Calculated properties

[PBEsol] ZrNbN (P4/nmm) (remark: without LO-TO splitting): highest optical phonon frequency at Γ = 550 cm^-1
[PET-OMat-S+D3(BJ) (machine-learned potential)] KHCl₂ (R-3m) (remark: without LO-TO splitting): highest optical phonon frequency at Γ = 908 cm^-1
[SevenNet-l3i5 (machine-learned potential)] Ta₈Mo (I4/mmm) (remark: without LO-TO splitting): highest optical phonon frequency at Γ = 168 cm^-1
[PET-MAD-S 1.6 (machine-learned potential)] SrCuBi (P-6m2) (remark: without LO-TO splitting): highest optical phonon frequency at Γ = 171 cm^-1